Calculated properties

When CoFe3In3SnO12 (space group Cmc21, orthorhombic) is calculated with r2SCAN+U, the computed bandgap is 1.74 eV.
We ran rev-vdW-DF2 on hexagonal Bi2Ge2Te5 (space group P-3m1) and found that its computed bandgap is 0.53 eV.